[r2SCAN] LiPdAl2 [Fm-3m]: states at the Fermi level per eV per atom of its element (Pd 4d) = 0.11, states at the Fermi level per eV per atom of its element (Al 3p) = 0.30
[r2SCAN] Ca2IrCuN [P4/mmm]: formation energy = -0.5 eV per atom